In the lab, Si (Fd-3m) shows a defect level below the conduction band of 256 meV (single crystal, for Mg, interstitial double donor, singly ionized Mg+ (+/2+), optical absorption). The Mg interstitial (Mg_i) in diamond cubic Si (ground-state structure at each charge state q) was studied in HSE06, where its transition level above valence band (+2/+1) equals 0.91 eV, its pressure coefficient of the transition level's height above the valence band (+2/+1) equals -10 meV/GPa and its pressure coefficient of the transition level's depth below the conduction band (+2/+1) equals -8 meV/GPa.

Within G₀W₀@r2SCAN + r2SCAN relaxation energies, the As interstitial (As_i) in polar orthorhombic HfO2 (space group Pca21) (remark: a lower state may be missing; the guest may have taken a host atom's site; the host's gap may be too narrow; not converged with the cell's size; not checked against measurements) is found to have a transition level above valence band (-1/-3) of 4.19 eV.

Within HSE06, the Mo interstitial (Mo_i) in wurtzite CdSe (remark: a lower state may be missing; spin-orbit coupling matters here, and is left out; less sure for a partly filled d or f shell; this method missed its lab check) is found to have a transition level above valence band (+3/+2) of 0.82 eV, a transition level below conduction band (+3/+2) of 0.76 eV, a transition level above valence band (+2/+1) of 1.41 eV and a transition level below conduction band (+2/+1) of 0.17 eV.

Zn at the Si position (Zn_Si) in α-quartz O2Si (net spin moment: 2 μB for charge +2, 1 μB for charge +1) was studied in HISS (remark: it has rearranged away from the named sites; the same atoms are lower as another defect; the spin is unsure; this method missed its lab check), where its transition level above valence band (+2/+1) equals 0.77 eV and its transition level below conduction band (+2/+1) equals 8.20 eV.